GaTlLi2S4 [#82], at the lattice parameters of Li2TlGaSe4 by evGW0@r2SCAN => calculated VBM–CBM gap 3.05 eV
AuAgCo2Ca2Ge4 [#21] by PET-OMat-S (machine-learned potential) (remark: not the ground state) => modulus of rigidity (Hill average) 30.11 GPa, Hill Young's modulus EH 79.73 GPa, maximum zone-centre phonon frequency ω_max of the modelled cell 227.3 cm⁻¹, alloy formation enthalpy from the I-4m2 parent compounds CaCoAuGe2 and CaCoAgGe2 -0.263 meV atom⁻¹, polycrystalline Poisson's ratio ν (Hill average) 0.324, longitudinal wave speed cL in a polycrystal 4.061 km/s
Cu3RbS2 [#12] by r2SCAN0 => calculated VBM–CBM gap 2.50 eV
Mg2BaSb2 [#164] by PBEsol => minimum optical phonon frequency ω_min at the Γ point (imaginary modes negative) 69.82 cm⁻¹, average lattice thermal conductivity at room temperature 6.614 W m⁻¹ K⁻¹, lattice thermal conductivity perpendicular to the c axis at room temperature 6.744 W m⁻¹ K⁻¹, lattice contribution to the c-axis thermal conductivity at room temperature 6.355 W m⁻¹ K⁻¹, isotropic average of the lattice thermal conductivity tensor at room temperature in the absence of isotopic disorder 6.744 W m⁻¹ K⁻¹
BiAsSe [#12], pressurized to 1 GPa by rVV10 => average volume per atom 28.3 Å³/atom
Al2O3 [#194], pressurized to 12 GPa by r²SCAN => unit-cell parameter a 2.965 Å, lattice constant c 11.30 Å, mass per unit volume 3.934 g/cc, mean nearest-neighbour distance 1.834 Å, shortest Al–neighbor distance in the first coordination shell 1.712 Å, longest Al–X distance (X = first-shell neighbor) 1.946 Å; vs measured: Al2O3 (χ, P63/mmc) at ambient pressure: a = 5.63 Å, density = 3.35 g/cm³
Mg3Be3S5Te [#156] by PBEsol => incompressibility 66 GPa
Sn3Mg2O8 [#12] by OFR2 => heat of formation -2.00 eV/atom
ScHg2CuSe4 [#82], at the lattice parameters of CuHg2AlSe4 by GW (G0W0 from r2SCAN) => calculated VBM–CBM gap 1.26 eV
TaBe2 [#191] by RPA@r2SCAN => heat of formation -0.22 eV/atom
ScYGe2O7 [#5], (001) plane strained biaxially by -2.4%, remaining dimensions unchanged by DD-RSH-CAM => calculated smallest valence-to-conduction band gap at the same k-point 8.088 eV
HfSeTe [#156], +2% (0001) biaxial strain by HSE12s => calculated VBM–CBM gap 0.61 eV